La4 P2 Se1 V1 (P2/m)
functional: HSE
remark: not the ground state; without LO-TO splitting
top zone-centre optical mode: 262 cm^-1

Ag1 Cr1 Te2 (R-3m)
functional: PET-OMat-S (machine-learned potential)
lowest ω_opt(Γ) (< 0 if imaginary): 46.51 cm^-1

Pu (Fddd), +2.4% isotropic strain within the (010) plane
functional: r²SCAN
cell parameter along the b axis: 5.453 Å
density ρ: 22.86 g/cm3
average nearest-neighbor distance: 2.409 Å
shortest Pu–neighbor distance in the first coordination shell: 2.409 Å
longest Pu bond length in the first coordination shell: 2.409 Å
strain perpendicular to the (010) plane: -2.188 %
experimental value: unstrained Pu (γ, Fddd): density = 17.14 g/cm³ (high-temperature phase)

ordered Sc0.5In0.25Ga0.25N (Ima2)
functional: GGA-PBEsol
mean atomic volume: 14 Å3/atom